Calculated properties

HSE06 hybrid DFT run on Cd2 Mg1 S1 Se2 (Imm2) finished: density = 4.532 g/cm3, mean distance to the closest neighbouring atom = 2.565 Å, lattice parameter a = 4.237 Å, length of lattice vector b = 4.250 Å, unit-cell parameter c = 17.87 Å, mean Cd-site bond distance (CN = 4) = 2.627 Å
r2SCAN meta-GGA run on Pt2 S1 Se4 Te1 W1 (Cm) finished: density = 8.736 g/cm3, mean distance to the closest neighbouring atom = 2.487 Å, lattice parameter a = 13.45 Å, length of lattice vector b = 3.580 Å, unit-cell parameter c = 8.589 Å, conventional-cell β = 105.2 degrees
r2SCAN+D3(BJ) run on C4H12F2CuN20 (P4nc) finished: density = 2.106 g/cm3, mean distance to the closest neighbouring atom = 1.206 Å, lattice parameter a = 9.222 Å, unit-cell parameter c = 8.194 Å, average first-shell bond length around the F site = 2.261 Å
HSE06 hybrid DFT run on γ-Ge3N4 (Fd-3m), biaxially strained by -2.4% in the (110) plane finished: density = 6.882 g/cm3, mean distance to the closest neighbouring atom = 1.883 Å, minimum first-shell coordination distance d_min of N = 1.846 Å, maximum distance from N to its first-shell neighbors = 1.971 Å, strain along the (110) plane normal = 1.160 % [experiment: unstrained Ge3N4 (γ, spinel, Fd-3m): density = 6.57 g/cm³]
DFT (PBEsol) run on LuHO2 (P21/m) finished: density = 8.483 g/cm3, mean distance to the closest neighbouring atom = 1.590 Å, lattice parameter a = 4.229 Å, length of lattice vector b = 3.519 Å, unit-cell parameter c = 5.801 Å, conventional-cell β = 109.4 degrees
r2SCAN meta-GGA run on Co1 Mn3 Sn4 Y2 (P-4m2) finished: density = 6.710 g/cm3, mean distance to the closest neighbouring atom = 2.793 Å, lattice parameter a = 4.254 Å, unit-cell parameter c = 11.98 Å, mean Sn-site bond distance (CN = 5) = 2.689 Å
rVV10 run on C22H2F10O2Se3 (P-1) finished: density = 2.355 g/cm3, mean distance to the closest neighbouring atom = 1.364 Å, lattice parameter a = 6.393 Å, length of lattice vector b = 8.980 Å, unit-cell parameter c = 18.55 Å, mean Se-site bond distance (CN = 2) = 1.906 Å
r2SCAN meta-GGA run on Na1 Te1 (P63/mmc), at 0.5 GPa (remark: doubtful: the cell's symmetry or starting geometry may have kept it from a lower structure) finished: density = 3.979 g/cm3, mean distance to the closest neighbouring atom = 3.142 Å, mean Na-site bond distance (CN = 6) = 3.196 Å
DFT (PBEsol) run on RuCo5 (P-62m) finished: density = 10.24 g/cm3, mean distance to the closest neighbouring atom = 2.456 Å, lattice parameter a = 4.306 Å, unit-cell parameter c = 3.998 Å, mean Ru-site bond distance (CN = 12) = 2.483 Å
DFT (PBEsol) run on PdPt6Au2In3 (P3m1) finished: density = 16.91 g/cm3, mean distance to the closest neighbouring atom = 2.717 Å, lattice parameter a = 4.500 Å, unit-cell parameter c = 11.29 Å, average first-shell bond length around the Pt site = 2.848 Å
r2SCAN meta-GGA run on Al1 In1 N8 Sc6 (C2/m) finished: density = 4.822 g/cm3, mean distance to the closest neighbouring atom = 2.181 Å, lattice parameter a = 10.01 Å, length of lattice vector b = 4.496 Å, unit-cell parameter c = 8.961 Å, conventional-cell β = 116.6 degrees
HSE06 hybrid DFT run on Ca1 H6 Mg1 Sr1 (P3m1) finished: density = 2.592 g/cm3, mean distance to the closest neighbouring atom = 2.046 Å, lattice parameter a = 5.377 Å, unit-cell parameter c = 4.043 Å, mean Ca-site bond distance (CN = 12) = 2.580 Å
r2SCAN meta-GGA run on Mg1 Pt4 Zn1 Zr2 (R3m), R3m atomic arrangement with 25% mixed pairs finished: density = 12.76 g/cm3, mean distance to the closest neighbouring atom = 2.674 Å, lattice parameter a = 4.571 Å, unit-cell parameter c = 45.40 Å
DFT (PBEsol) run on Sn4C5 (C2/m) finished: density = 6.754 g/cm3, mean distance to the closest neighbouring atom = 2.220 Å, lattice parameter a = 11.39 Å, length of lattice vector b = 3.309 Å, unit-cell parameter c = 8.446 Å, conventional-cell β = 124.3 degrees
HSE06 hybrid DFT run on F4 Mn1 Zn1 (P21212) finished: density = 4.412 g/cm3, mean distance to the closest neighbouring atom = 2.048 Å
r2SCAN meta-GGA run on Mn3Cu2Cd3 (Immm) finished: density = 7.975 g/cm3, mean distance to the closest neighbouring atom = 2.721 Å, lattice parameter a = 4.164 Å, length of lattice vector b = 4.202 Å, mean Cd-site bond distance (CN = 12) = 2.891 Å